According to GGA-PBEsol, cleavage through a sheet of Al on Fe sites in the (100) plane of Fe (Im-3m) (3.22 Al per nm² or 1 per 4 primitive cells of the plane, neutral cell, cut between atomic planes 1.39 Å apart, with Al in the crystal before cleaving) has an Al Bader charge of 1.66 e, a shortest Al-Fe interatomic distance of 2.462 Å, an Al magnetic moment of 0.06 μ_B and an expansion perpendicular to the sheet of 0.03 Å.